Simulation summary

DFT-PBEsol run on rutile VO2 (P42/mnm) finished: a = 4.539 Å, c lattice constant = 2.807 Å, ρ = 4.763 g/cm³, mean NN distance = 1.907 Å, mean separation ⟨d⟩ between vanadium and its 6 closest neighbors = 1.911 Å [experimental value: a = 4.53, c = 2.869 Å (rutile, tetragonal high-temperature phase), density 4.65 g/cm³ (tetragonal, theoretical density)]
DFT-PBEsol run on CuAu-ordered GaP0.5As0.5 (P-4m2) finished: atomic volume = 21.3 Å³/atom
DFT-PBEsol run on zinc-blende Si0.5Ge0.5 (F-43m), m/n superlattice, m = 1, n = 1 finished: B_0 = 81 GPa
DFT (LDA) run on Al2B2N2AsP (P-6m2), 1 + 1 superlattice (remark: doubtful: it includes the strain energy of another functional's geometry) finished: ΔE_f = -0.44 eV atom⁻¹
DFT-PBEsol run on CaBrCl (F-43m), m/n superlattice, m = 1, n = 1 finished: atomic volume = 26.8 Å³/atom
DFT-PBEsol run on GaInO3 (Cm) finished: ΔE_f = -1.73 eV atom⁻¹
DFT-PBE run on Cu6PdRhN2 (P4/mmm), m/n superlattice, m = 2, n = 2 finished: atomic volume = 11.7 Å³/atom
DFT-PBEsol run on CdI2, two-dimensional crystal, parallel bilayer, I-on-I stacking finished: calculated band gap = 2.29 eV
PET-OMat-S (machine-learned potential) run on ordered CdTe0.25S0.25Se0.5 (P3m1), m/n superlattice, m = 1, n = 1 finished: atomic volume = 30.4 Å³/atom
PET-OMat-S (machine-learned potential) run on ZrNbHfCN2 (Pmmn), m/n superlattice, m = 2, n = 2 finished: atomic volume = 11.9 Å³/atom
optB86b-vdW run on SnSi2Ge3 (Imm2) finished: calculated band gap = 0.26 eV
HSE06@PBE run on ordered Zn0.5Cd0.5CO3 (R32), m/n superlattice, m = 2, n = 2 finished: calculated band gap = 5.15 eV
PET-OMat-S (machine-learned potential) run on FeCoB2 (Pbcm), m/n superlattice, m = 2, n = 2 (remark: not the ground state) finished: ΔE_f = -0.36 eV atom⁻¹
r2SCAN+D3(BJ) run on TaS2, two-dimensional crystal finished: E_vac − E_F = 5.09 eV
DFT-PBEsol run on PdSnTe2 (P21/m) finished: density of electronic states g(E) within roughly 0.4 eV on either side of the Fermi level = 0.431 states/eV per atom
PET-OMat-S (machine-learned potential) run on FeCoSb2PS (Pm), 2 + 2 superlattice finished: atomic volume = 17.0 Å³/atom